[DFT-r2SCAN] tetragonal Pt4Rh4Mo (space group I4/mmm): field gradient Vzz (Rh) = 0.24 ×10²¹ V/m², field gradient's asymmetry (Rh) = 0.94
[DFT-r2SCAN] orthorhombic AuZr2C (space group Cmcm): field gradient Vzz (Au) = 19.6 ×10²¹ V/m², field gradient's asymmetry (Au) = 0.32, quadrupole coupling size (Au) = 260 MHz, highest NQR line (Au) = 132 MHz
[DFT-r2SCAN] hexagonal Al3PtLa2 (space group P63/mmc): field gradient Vzz (Pt) = -3.76 ×10²¹ V/m², field gradient's asymmetry (Pt) = 0.00
[DFT-r2SCAN] ScNiIr (space group Imma): field gradient Vzz (Ir) = -26.4 ×10²¹ V/m², field gradient's asymmetry (Ir) = 0.26, quadrupole coupling size (Ir) = 521 MHz, highest NQR line (Ir) = 263 MHz
[DFT-r2SCAN] IrSbS (space group Pbca): field gradient Vzz (Ir) = -6.88 ×10²¹ V/m², field gradient's asymmetry (Ir) = 0.23, quadrupole coupling size (Ir) = 136 MHz, highest NQR line (Ir) = 68.5 MHz
[DFT-r2SCAN] Sr3Ni4Ir2As6 (space group Immm): field gradient Vzz (Ir) = -8.39 ×10²¹ V/m², field gradient's asymmetry (Ir) = 0.83, quadrupole coupling size (Ir) = 165 MHz, highest NQR line (Ir) = 91.7 MHz
[DFT-r2SCAN] orthorhombic IrV3N (space group Cmcm): field gradient Vzz (Ir) = 9.85 ×10²¹ V/m², field gradient's asymmetry (Ir) = 0.50, quadrupole coupling size (Ir) = 194 MHz, highest NQR line (Ir) = 101 MHz
[DFT-r2SCAN] tetragonal AuTiHf2 (space group P4/mmm): field gradient Vzz (Hf) = 2.58 ×10²¹ V/m², quadrupole coupling size (Hf) = 210 MHz, highest NQR line (Hf) = 45.0 MHz
[DFT-r2SCAN] YbHg3 (space group P63/mmc): field gradient Vzz (Hg) = 10.3 ×10²¹ V/m², field gradient's asymmetry (Hg) = 0.25, quadrupole coupling size (Hg) = 96.6 MHz, highest NQR line (Hg) = 48.8 MHz
[DFT-r2SCAN] tetragonal Au4PtMg5 (space group P4/mmm): field gradient Vzz (Pt) = 2.78 ×10²¹ V/m², field gradient's asymmetry (Pt) = 0.00
[DFT-r2SCAN] monoclinic AuPt4Ba8 (space group Cm): field gradient Vzz (Au) = -4.90 ×10²¹ V/m², field gradient's asymmetry (Au) = 0.57, quadrupole coupling size (Au) = 64.8 MHz, highest NQR line (Au) = 34.1 MHz
[DFT-r2SCAN] tetragonal Au4LaGe2 (space group P42/mnm): field gradient Vzz (Au) = 3.65 ×10²¹ V/m², field gradient's asymmetry (Au) = 0.95
[DFT-r2SCAN] tetragonal Pd3IrLa2Ge4 (space group P4mm): field gradient Vzz (Ir) = 1.30 ×10²¹ V/m², field gradient's asymmetry (Ir) = 0.00, quadrupole coupling size (Ir) = 25.6 MHz, highest NQR line (Ir) = 12.8 MHz
[r2SCAN+rVV10] tetragonal GaHg2CuTe4 (space group I-42m): field gradient Vzz (Hg) = -6.43 ×10²¹ V/m², field gradient's asymmetry (Hg) = 0.00, quadrupole coupling size (Hg) = 60.1 MHz, highest NQR line (Hg) = 30.1 MHz
[r2SCAN+rVV10] trigonal BiAuCu (space group P-3m1): field gradient Vzz (Au) = -8.83 ×10²¹ V/m², field gradient's asymmetry (Au) = 0.00
[DFT-r2SCAN] BaF (space group I-43m): field gradient Vzz (Ba) = -18.7 ×10²¹ V/m², field gradient's asymmetry (Ba) = 0.07, quadrupole coupling size (Ba) = 107 MHz, highest NQR line (Ba) = 53.5 MHz, field gradient Vzz (F) = -0.69 ×10²¹ V/m², field gradient's asymmetry (F) = 0.09
[DFT-r2SCAN] orthorhombic PtRhNbTa (space group Pmmm): field gradient Vzz (Ta) = 2.34 ×10²¹ V/m², field gradient's asymmetry (Ta) = 0.08, quadrupole coupling size (Ta) = 179 MHz, highest NQR line (Ta) = 38.4 MHz, field gradient's asymmetry (Nb) = 0.37
[r2SCAN+U] trigonal IrInFeO6 (space group P-31c): field gradient Vzz (Ir) = 2.74 ×10²¹ V/m², field gradient's asymmetry (Ir) = 0.17, quadrupole coupling size (Ir) = 54.1 MHz, highest NQR line (Ir) = 27.2 MHz
[DFT-r2SCAN] hexagonal SnAu2Y (space group P63/mmc): field gradient Vzz (Au) = -4.94 ×10²¹ V/m², field gradient's asymmetry (Au) = 0.00, quadrupole coupling size (Au) = 65.3 MHz, highest NQR line (Au) = 32.7 MHz
[r2SCAN+rVV10] orthorhombic PtRhSr6 (space group Amm2): field gradient Vzz (Pt) = -12.4 ×10²¹ V/m², field gradient's asymmetry (Pt) = 0.79
[DFT-r2SCAN] tetragonal AlGaPt4Sc2 (space group P4/mmm): field gradient Vzz (Pt) = -0.77 ×10²¹ V/m², field gradient's asymmetry (Pt) = 0.23
[r2SCAN+U] rhombohedral IrNi2ZnO6 (space group R3): field gradient Vzz (Ir) = 5.25 ×10²¹ V/m², field gradient's asymmetry (Ir) = 0.00
[DFT-r2SCAN] monoclinic AuNbP2O8 (space group C2/m): field gradient Vzz (Au) = -31.4 ×10²¹ V/m², field gradient's asymmetry (Au) = 0.16, quadrupole coupling size (Au) = 415 MHz, highest NQR line (Au) = 208 MHz
[DFT-r2SCAN] monoclinic AgSc5 (space group Cm): field gradient Vzz (Ag) = -4.24 ×10²¹ V/m², field gradient's asymmetry (Ag) = 0.08